Computed values

compound	system	theory	remark	core-level C 1s binding-energy shift (relative to C bonded to 2 H, N and C in gaseous SiMe3(NC4H8)) [eV]	initial-state part of the C 1s shift (relative to C bonded to 2 H, N and C in gaseous SiMe3(NC4H8)) [eV]	final-state (screening) part of the C 1s shift (relative to C bonded to 2 H, N and C in gaseous SiMe3(NC4H8)) [eV]
a-HfO2 with OH coverage of 6.7 nm⁻²	C atom (bonded to 2 H, N and C; one of 2 alike) of intact adsorbed trimethyl(pyrrolidino)silane, θ = 0.84 nm⁻²	r2SCAN ΔSCF on r2SCAN+rVV10 geometries	not checked against measurements; one small patch, and a learned potential made the glass	-1.11	0.11	-1.22